Computed values

| Formula | System | Theory | Remark | log10 of the uptake rate on TiN(100) over that on SiO2 at 150 °C | log10 of the uptake rate on TiN(100) over that on SiO2 at 250 °C |
|---|---|---|---|---|---|
| TiN(100) (bare) versus OH-terminated a-SiO2 at 4.1 per nm² | initial uptake of ZrCl4 after the inhibitor (dimethylamino)trimethylsilane (100 Pa; a layer with a one-molecule gap in each cell wherever it stays), precursor gas at 10 Pa | transition-state theory on optB88-vdW//r2SCAN+rVV10 (no better than guessing on published processes) | r2SCAN+rVV10 missed its lab check on sticking probabilities; first steps on ideal surfaces, not a film's selectivity; one patch of a glass that a learned potential made; the slab has a lower form; this approach missed its lab check on selectivity; uptake on SiO2 may be too high; uptake on TiN(100) may be too high | 0.2 | 0.7 |